Simulation summary

Calculations on the (11-20) facet of CoMnS2 (space group R-3m) (thickness t = 3.4 Å) with DFT-PBEsol (remark: doubtful) yield a net magnetic moment μ of 0.50 Bohr magnetons per atom.